Computed values

Within rev-vdW-DF2//PBE0-D3(BJ), the gas-phase reaction Zn(C2H5)(acac) → ZnH(acac) + C2H4 (acac: acetylacetonate) (remark: the same calculation in ωB97M-V missed its lab check) is found to have a ΔH_298K of reaction of 92.5 kJ mol⁻¹. the gas-phase reaction Ir(EtCp)(cod) → Ir(cod) + EtCp (cod: 1,5-cyclooctadiene) was studied in ωB97M(2)//PBE0-D3(BJ) (remark: not checked against measurements; far from the other functionals), where its ΔH_298K of reaction equals 516.9 kJ mol⁻¹. Within CCSD(T)//PBE0-D3(BJ), the gas-phase reaction Hf(MeCp)2Me(OMe) + NH3 → Hf(MeCp)Me(NH2)(OMe) + MeCpH (remark: not checked against measurements) is found to have a ΔH_298K for the reaction of 69.6 kJ mol⁻¹. the gas-phase reaction SiH2Br2 + NH3 → SiH2Br(NH2) + HBr was studied in CCSD(T)//PBE0-D3(BJ), where its ΔH_298K for the reaction equals 22.3 kJ mol⁻¹. Within r2SCAN+rVV10//PBE0-D3(BJ), the gas-phase reaction Br2 → 2 Br (remark: not checked against measurements) is found to have a ΔH_298K of reaction of 195.3 kJ mol⁻¹. the gas-phase ligand exchange PtF6 + AlH3 → PtHF5 + AlH2F was studied in PW6B95-D3(BJ)//ωB97X-D3(BJ) (remark: not checked against measurements; a species has a lower, rearranged form; strong spin-orbit coupling is left out), where its 298 K reaction enthalpy equals -289.2 kJ mol⁻¹. the gas-phase protolysis Pt(MeCp)(CH3)3 + CH3OH → Pt(CH3O)(MeCp)(CH3)2 + CH4 was studied in PBE0-D3(BJ)//ωB97X-D3(BJ) (remark: the same calculation in ωB97M-V missed its lab check on transition metals' reaction enthalpies), where its 298 K reaction enthalpy equals 24.2 kJ mol⁻¹. gas-phase ligand exchange between Ni(CH$_{2}$CHCH$_{2}$)$_{2}$ and Zn(C$_{2}$H$_{5}$)$_{2}$ to form Ni(CH$_{2}$CHCH$_{2}$)(C$_{2}$H$_{5}$) and Zn(CH$_{2}$CHCH$_{2}$)(C$_{2}$H$_{5}$) was studied in PW6B95-D3(BJ)//ωB97X-D3(BJ) (remark: not checked against measurements), where its 298 K reaction enthalpy equals 90.2 kJ mol⁻¹. Within optB88-vdW//PBE0-D3(BJ), the gas-phase reaction cyclo[CH(SiH3)CHCHCHCH] → cyclo[C(SiH2)CHCHCHCH] + H2 (remark: not checked against measurements) is found to have a ΔH_298K of reaction of 159.4 kJ mol⁻¹. Within PBE0-D3(BJ)//ωB97X-D3(BJ), the bimolecular gas-phase addition step HCl + MoO2F2 → MoO(OH)ClF2 (remark: not checked against measurements) is found to have a 298 K reaction enthalpy of -29.0 kJ mol⁻¹. Within ωB97M-V//ωB97X-D3(BJ), gas-phase ligand exchange between TaBr$_{5}$ and Al(C$_{2}$H$_{5}$)$_{3}$ to form Ta(C$_{2}$H$_{5}$)Br$_{4}$ and Al(C$_{2}$H$_{5}$)$_{2}$Br (remark: not checked against measurements) is found to have a 298 K reaction enthalpy of -62.3 kJ mol⁻¹, a ΔG$_{r}$ at 1 bar and 100 °C of -66.2 kJ mol⁻¹, a ΔG$_{r}$ at 1 bar and 200 °C of -67.6 kJ mol⁻¹, a ΔG$_{r}$ at 1 bar and 300 °C of -69.0 kJ mol⁻¹ and a ΔG$_{r}$ at 1 bar and 400 °C of -70.5 kJ mol⁻¹. the gas-phase reaction TiCp2Me2 + NH3 → TiCp2Me(NH2) + CH4 was studied in CCSD(T)//PBE0-D3(BJ) (remark: not checked against measurements), where its ΔH_298K for the reaction equals -102.5 kJ mol⁻¹. the gas-phase reaction ZnMe(tBu) → ZnHMe + Me2C=CH2 was studied in r2SCAN-D4//PBE0-D3(BJ) (remark: not checked against measurements), where its ΔH_298K for the reaction equals 71.0 kJ mol⁻¹. gas-phase ligand exchange between TaI$_{5}$ and SiH$_{2}$Cl$_{2}$ to form TaHI$_{4}$ and SiHCl$_{2}$I was studied in ωB97M-V//ωB97X-D3(BJ) (remark: not checked against measurements), where its 298 K reaction enthalpy equals 12.9 kJ mol⁻¹, its ΔG$_{r}$ at 1 bar and 100 °C equals 4.9 kJ mol⁻¹, its ΔG$_{r}$ at 1 bar and 200 °C equals 2.4 kJ mol⁻¹, its ΔG$_{r}$ at 1 bar and 300 °C equals -0.1 kJ mol⁻¹ and its ΔG$_{r}$ at 1 bar and 400 °C equals -2.8 kJ mol⁻¹. the gas-phase reaction of IrH(CO)$_{3}$ with H$_{2}$ giving the oxidative-addition product IrH$_{3}$(CO)$_{3}$ was studied in r2SCAN-D4//ωB97X-D3(BJ) (remark: the same calculation in ωB97M-V missed its lab check on transition metals' reaction enthalpies), where its 298 K reaction enthalpy equals -84.8 kJ mol⁻¹. Within PBE0-D3(BJ), the gas-phase reaction RuOF3 → RuF3 + O (remark: not checked against measurements) is found to have a ΔH_298K of reaction of 375.8 kJ mol⁻¹ and a molar reaction entropy at 298 K, 1 bar of 138 J/(mol K). Within r2SCAN+rVV10//PBE0-D3(BJ), the gas-phase reaction SiH3N(C(CH3)(NCH(CH3)2))(CH(CH3)2) → CH3CH(CH3)NC(CH3)NC(CH3)CH3 + SiH4 (remark: not checked against measurements) is found to have a ΔH_298K of reaction of 130.7 kJ mol⁻¹. the gas-phase reaction AlH2(dmap) → AlH2(CH3N(CH2)CH3) + CH3CHO (dmap: 1-dimethylamino-2-propoxide) was studied in optB88-vdW//PBE0-D3(BJ) (remark: not checked against measurements), where its ΔH_298K of reaction equals 236.3 kJ mol⁻¹. the gas-phase reaction Pb(NMe2)2 → PbH(NMe2) + MeN=CH2 was studied in CCSD(T)//PBE0-D3(BJ) (remark: not checked against measurements), where its ΔH_298K for the reaction equals 103.2 kJ mol⁻¹. Within r2SCAN-D4//PBE0-D3(BJ), the gas-phase reaction V(NEtMe)4 → V(NHMe)(NEtMe)3 + C2H4 (remark: not checked against measurements) is found to have a ΔH_298K for the reaction of 90.7 kJ mol⁻¹. the vapor-phase oxidative addition (OA) step RuCl2(CO)2 + NH3 → RuH(NH2)Cl2(CO)2 was studied in PW6B95-D3(BJ)//ωB97X-D3(BJ) (remark: the same calculation in ωB97M-V missed its lab check on transition metals' reaction enthalpies), where its 298 K reaction enthalpy equals 65.5 kJ mol⁻¹. Within ωB97M-V//PBE0-D3(BJ), the gas-phase reaction RhCl(CO)2 + H2 → RhH(CO)2 + HCl (remark: not checked against measurements) is found to have a ΔH_298K for the reaction of 71.4 kJ mol⁻¹, a reaction Gibbs free energy at 298 K and 1 bar of 62 kJ mol⁻¹, a reaction Gibbs free energy at 500 K and 1 bar of 56 kJ mol⁻¹ and a reaction Gibbs free energy at 700 K and 1 bar of 50 kJ mol⁻¹. the gas-phase reaction Rh(EtCp)(cod) → Rh(cod) + EtCp (cod: 1,5-cyclooctadiene) was studied in ωB97M-V//PBE0-D3(BJ) (remark: not checked against measurements; unsure, as CCSD(T) disagrees), where its ΔH_298K of reaction equals 385.7 kJ mol⁻¹. Within r2SCAN-D4//ωB97X-D3(BJ), the gas-phase reaction SiCl(CH3)3 + SiH3NHSiH3 → Si(CH3)3(N(SiH3)2) + HCl (second reactant: a molecular model of an imide bridge; surface modeled: silicon nitride) (remark: not checked against measurements) is found to have a 298 K reaction enthalpy of 39.8 kJ mol⁻¹.